## monoclinic NiP2Se6 [C2]
r2SCAN + spin-orbit coupling results
valence spin splitting: 14 meV
valence spin splitting coefficient α: 0.15 eV Å
conduction spin splitting: 65 meV

## CsGaBr3 [P21/c]
r2SCAN + spin-orbit coupling results
valence spin splitting: 0.00 meV
valence spin splitting coefficient α: 0.00 eV Å
conduction spin splitting: 0.00 meV
conduction spin splitting coefficient α: 0.00 eV Å

## C10H13NO5Rh [P-1]
r2SCAN + spin-orbit coupling results
valence spin splitting: 0.00 meV
valence spin splitting coefficient α: 0.00 eV Å
conduction spin splitting: 0.00 meV
conduction spin splitting coefficient α: 0.00 eV Å

## rhombohedral Fr4BeBi2 [R-3m]
r2SCAN + spin-orbit coupling results
valence spin splitting: 0.00 meV
valence spin splitting coefficient α: 0.00 eV Å
conduction spin splitting: 0.00 meV
conduction spin splitting coefficient α: 0.00 eV Å

## tetragonal Tl2ZrCl5F [I4mm]
r2SCAN + spin-orbit coupling results
valence spin splitting: 0.00 meV
conduction spin splitting: 0.00 meV

## LiH2C5O4 [P-1]
r2SCAN + spin-orbit coupling results
valence spin splitting: 0.00 meV
valence spin splitting coefficient α: 0.00 eV Å
conduction spin splitting: 0.00 meV
conduction spin splitting coefficient α: 0.00 eV Å

## rhombohedral BaPd(PO4)2 [R-3]
r2SCAN + spin-orbit coupling results
valence spin splitting: 0.00 meV
valence spin splitting coefficient α: 0.00 eV Å
conduction spin splitting: 0.00 meV
conduction spin splitting coefficient α: 0.00 eV Å

## orthorhombic ScSeCl [Pmmn]
r2SCAN + spin-orbit coupling results
valence spin splitting: 0.00 meV
valence spin splitting coefficient α: 0.00 eV Å
conduction spin splitting: 0.00 meV
conduction spin splitting coefficient α: 0.00 eV Å

## rhombohedral Cu3Mg2SbO6 [R-3c]
r2SCAN + spin-orbit coupling results
valence spin splitting: 0.00 meV
valence spin splitting coefficient α: 0.00 eV Å
conduction spin splitting: 0.00 meV
conduction spin splitting coefficient α: 0.00 eV Å

## rhombohedral Na2TlRhCl6 [R3]
r2SCAN + spin-orbit coupling results
valence spin splitting: 12 meV
valence spin splitting coefficient α: 0.13 eV Å
conduction spin splitting: 0.00 meV
conduction spin splitting coefficient α: 0.09 eV Å

## wurtz-stannite AgCd2GaS4
r2SCAN + spin-orbit coupling results
valence spin splitting: 3 meV
conduction spin splitting: 0.00 meV

## hexagonal BaCaSn [P63mc]
r2SCAN + spin-orbit coupling results
valence spin splitting: 63 meV
conduction spin splitting: 0.00 meV
conduction spin splitting coefficient α: 0.24 eV Å

## Na2PdRh2Se6 [C2/m]
r2SCAN + spin-orbit coupling results
valence spin splitting: 0.00 meV
valence spin splitting coefficient α: 0.00 eV Å
conduction spin splitting: 0.00 meV
conduction spin splitting coefficient α: 0.00 eV Å

## monoclinic C16H17N [P21]
r2SCAN + spin-orbit coupling results
valence spin splitting: 0.00 meV
conduction spin splitting: 0.00 meV

## monoclinic K2SrP2O6 [C2/m]
r2SCAN + spin-orbit coupling results
valence spin splitting: 0.00 meV
valence spin splitting coefficient α: 0.00 eV Å
conduction spin splitting: 0.00 meV
conduction spin splitting coefficient α: 0.00 eV Å

## C6H4Au2Cl6N2S2 [C2/c]
r2SCAN + spin-orbit coupling results
valence spin splitting: 0.00 meV
valence spin splitting coefficient α: 0.00 eV Å
conduction spin splitting: 0.00 meV
conduction spin splitting coefficient α: 0.00 eV Å

## trigonal CsRb(BH4)2 [P-3m1]
r2SCAN + spin-orbit coupling results
valence spin splitting: 0.00 meV
valence spin splitting coefficient α: 0.00 eV Å
conduction spin splitting: 0.00 meV
conduction spin splitting coefficient α: 0.00 eV Å

## triclinic ZnInAlTe3Se [P1]
r2SCAN + spin-orbit coupling results
valence spin splitting: 17 meV
valence spin splitting coefficient α: 0.54 eV Å
conduction spin splitting: 9 meV
conduction spin splitting coefficient α: 0.25 eV Å

## trigonal Cu6Br5Cl [P3m1]
r2SCAN + spin-orbit coupling results
valence spin splitting: 10 meV
conduction spin splitting: 0.00 meV
conduction spin splitting coefficient α: 0.05 eV Å

## trigonal CaVAsO6 [P-31c]
r2SCAN + spin-orbit coupling results
valence spin splitting: 0.00 meV
valence spin splitting coefficient α: 0.00 eV Å
conduction spin splitting: 0.00 meV
conduction spin splitting coefficient α: 0.00 eV Å

## LaSF [P63/mmc]
r2SCAN + spin-orbit coupling results
valence spin splitting: 0.00 meV
valence spin splitting coefficient α: 0.00 eV Å
conduction spin splitting: 0.00 meV
conduction spin splitting coefficient α: 0.00 eV Å

## monoclinic La2(SeO4)3 [C2/c]
r2SCAN + spin-orbit coupling results
valence spin splitting: 0.00 meV
valence spin splitting coefficient α: 0.00 eV Å
conduction spin splitting: 0.00 meV
conduction spin splitting coefficient α: 0.00 eV Å

## orthorhombic Ba5Ta2O10 [Cmc21]
r2SCAN + spin-orbit coupling results
valence spin splitting: 4 meV
conduction spin splitting: 0.00 meV
conduction spin splitting coefficient α: 0.08 eV Å

## monoclinic Li2BaNb2O7 [C2/m]
r2SCAN + spin-orbit coupling results
valence spin splitting: 0.00 meV
valence spin splitting coefficient α: 0.00 eV Å
conduction spin splitting: 0.00 meV
conduction spin splitting coefficient α: 0.00 eV Å